First-principles data

Crystal	Symmetry	Case	lab value	Method	Remark	Highest zone-center phonon [cm-1]
ZrAuLi	I4mm	-	-	SevenNet-0 (machine-learned potential)	doubtful: it relaxed to a cell whose proportions differ from the given one's by over 8%; without LO-TO splitting	392
rutile SnO2	-	ε_biax = +0.75% in the (100) plane	unstrained SnO2 (rutile, P42/mnm): highest zone-centre phonon = 782 cm⁻¹ (single crystal, B2g)	PBEsol	without LO-TO splitting	727
rhombohedral Co2NiSn4 intermetallic	No. 166	-	-	r2SCAN	without LO-TO splitting	225
rhombohedral CsRbK2BeAs2	No. 160	-	-	PBEsol	without LO-TO splitting	774